First-principles data

IrHoSi (Pnma) | r2SCAN meta-GGA (remark: 4f moments left out) | net spin moment 0.00 μ_B/atom
HfZr2C3 (C2/m) | r2SCAN meta-GGA | formation enthalpy -1.03 eV/atom
Mo2P (Pnnm), (010) surface | r2SCAN meta-GGA | work function φ 4.56 eV
GaSi2As (Pmn2_1), neutral Ga vacancy, Ga-rich conditions | r2SCAN meta-GGA | formation enthalpy 3.28 eV
Ti9W2O24 (C2) | G0W0@r2SCAN | calculated G0W0 band gap 2.59 eV
2H delafossite copper indium oxide(11-20) | r2SCAN meta-GGA | surface energy σ 1.06 J/m2
CoYSi2(131) (Cmcm), without spin polarization | r2SCAN meta-GGA | surface energy σ 1.51 J/m2
SrSnF6 (P-31c) | rev-vdW-DF2 | mean atomic volume 17.2 Å3/atom
Nb4TiS4 (C2/m) | r2SCAN meta-GGA | mean atomic volume 17.1 Å3/atom
In2PbTe4 (R-3m) | HSE06+D3 | calculated VBM–CBM gap 0.73 eV
Ruddlesden-Popper strontium orthostannate (I4/mmm), Na dopant on a Sr site | the study of a defect (r2SCAN, against HSE06's band edges, with one trapped carrier's self-interaction removed) | dopant formation energy at mid-gap 0.42 eV
Cu2Os5Hf6Li2Sb6 (C2) | r2SCAN meta-GGA | mean atomic volume 18.3 Å3/atom
Mn6SnO8 (Fm-3m) | r2SCAN meta-GGA | formation enthalpy -1.84 eV/atom
Pt3Ni5Fe4 (Cmm2), neutral Fe vacancy, Fe-rich conditions | r2SCAN meta-GGA | formation enthalpy 2.01 eV
alpha-Ga4GeO8 (C2/m) | HSE06 hybrid DFT | calculated min. direct gap 4.27 eV | mass density 5.64 g/cm³ | energy relative to competing phases -5 meV/atom
BiIF2 (P-3m1) | HSE06 with spin-orbit coupling where it matters, averaged at 300 K, over all directions | average hole effective mass (HSE06) 0.92 m_e